Calculations on PdPtS2 [P42/m] with r²SCAN yield a V/N of 17 Å³ per atom.